{"compound": "BaGeAs₂O₈", "space_group": "C2/m, No. 12", "system": "(001)-plane biaxial strain: -1.6%", "method": "PBEsol", "strong-absorption onset (α = 10 μm⁻¹) [eV]": 4.574, "reflectance at 589 nm [%]": 10.80, "index of refraction n for 589 nm light": 1.979, "extinction coefficient at 589 nm": 0.000, "index of refraction n for 193 nm light": 2.093, "extinction coefficient at 193 nm": 0.634}
{"compound": "AgNi₇", "space_group": "Fm-3m, No. 225", "method": "EAM (force field)", "isotropic aggregate VP [km s⁻¹]": 5.014, "speed of sound (shear waves, polycrystal) [km s⁻¹]": 2.650, "θD^el [K]": 387.1}
{"compound": "GaDyH₄F₂", "space_group": "I4/mmm, No. 139", "method": "PBEsol", "magnetic moment per atom [μ_B/atom]": 0.61}
{"compound": "Pt₅Ni", "space_group": "P4/mmm, No. 123", "method": "BEEF-vdW", "remark": "doubtful", "magnetic moment per atom [μ_B/atom]": 0.35}
{"compound": "Pt₃Rh", "space_group": "Pm-3m, No. 221", "system": "(001)-plane biaxial strain: +2.4%", "method": "HISS", "calculated band-gap energy [eV]": 0.00}
{"compound": "C₁₂H₁₄Cl₂N₂O₈", "space_group": "P-1, No. 2", "system": "under 4.5 GPa", "method": "r2SCAN+D3(BJ)", "calculated Eg^dir [eV]": 3.696}
{"compound": "Mo₂NbS₄Se₂", "space_group": "P3m1, No. 156", "method": "LDA", "D(E) averaged from about 0.2 eV below to about 0.2 eV above EF [states/eV per atom]": 0.333}
{"compound": "CdZnMg₂SeTe₃", "space_group": "Pm, No. 6", "method": "r2SCAN", "formation energy per atom [eV atom⁻¹]": -0.87}
{"compound": "CuAu₂SbS₄", "space_group": "I-42m, No. 121", "system": "using the Ag₂CuSbS₄ cell parameters", "method": "r2SCAN", "average nearest-neighbor distance [Å]": 2.377, "Au-site bond length averaged over the 4 nearest neighbours [Å]": 2.505}
{"compound": "cinnabar-type mercury(II) selenide", "system": "under 2 GPa", "method": "HSE06", "calculated Eg^dir [eV]": 1.274, "experimental value": "HgSe (F-43m) at ambient pressure: band gap 0.0 eV (zero-gap material)"}
{"compound": "AlAgGeS₄", "space_group": "I-4, No. 82", "system": "[001] axis strained uniaxially by +2%", "method": "vdW-DF-C09", "conduction-band effective mass [m₀]": 0.83}
{"compound": "Fe₂YGeP", "space_group": "I4mm, No. 107", "system": "[110] axis strained uniaxially by +1.2%", "method": "MACE-MPA-0 (machine-learned potential)", "volume per atom [Å3/atom]": 14.8}